First-principles data

rhombohedral PbHgAsBr in R3m | DFT-r2SCAN | formation energy -0.27 eV per atom
Sr2AlTaO6 in P4/mmm | DFT-PBE (remark: doubtful: it includes the strain energy of another functional's geometry) | formation energy -3.02 eV per atom
PdAuSn8 in C222 | DFT-PBE (remark: doubtful: it includes the strain energy of another functional's geometry) | formation energy -0.14 eV per atom
PtAsCu6 in Fm-3m | PET-OMat-S (machine-learned potential) | formation energy -0.05 eV per atom
monoclinic Sc₄GaAl₃N₈ in Pm | PET-OMAD-S (machine-learned potential) | formation energy -1.50 eV per atom
Pb2HfTiO6 in Pmm2 | LAK (remark: doubtful: it includes the strain energy of another functional's geometry) | formation energy -2.80 eV per atom
Hf2Si4CGe5 in P3m1 | DFT-r2SCAN | formation energy 0.36 eV per atom
Zr3Ge3N8 in R3 | DFT-PBE | formation energy -0.58 eV per atom
orthorhombic SnGa₂O₄ in Ama2 | DFT-PBEsol | formation energy -1.71 eV per atom
rhombohedral BaSrZr₂O₆ in R3m | DFT-PBEsol | formation energy -3.38 eV per atom
monoclinic Pb₂SiN₂Cl₂ in C2/m | rVV10 (remark: doubtful: it includes the strain energy of another functional's geometry) | formation energy -0.48 eV per atom
tetragonal TiAgSi₂ in P4/nmm | PET-OMAD-S (machine-learned potential) | formation energy -0.34 eV per atom
monoclinic Ba₄Y₂ScAlSe₁₀ in Cm | DFT-PBEsol | formation energy -1.82 eV per atom
cubic Ni₃Ag in Fm-3m | LAK (remark: doubtful: it includes the strain energy of another functional's geometry) | formation energy 0.38 eV per atom
tetragonal TaRuCo₂ in P4/mmm | DFT-PBE | formation energy -0.20 eV per atom
monoclinic CoCrTe₄ in P2₁/c | PET-OMat-S (machine-learned potential) | formation energy -0.15 eV per atom